compound & functional & remark & thermochemical threshold energy at 0 K [eV] \\
\hline
gas-phase dissociative ionization e⁻ + GaMe2(OCH2CF3) → GaMe2 + OCH2CF3⁺ (rearranged) + 2 e⁻ & ωB97M-V//ωB97X-D3(BJ) & not checked against measurements & 12.08 \\
the gas-phase ion-pair formation e⁻ + TiCl3(NH2) → TiCl2(NH2)⁺ + Cl⁻ + e⁻ & PBE0-D3(BJ)//ωB97X-D3(BJ) & not checked against measurements & 8.53 \\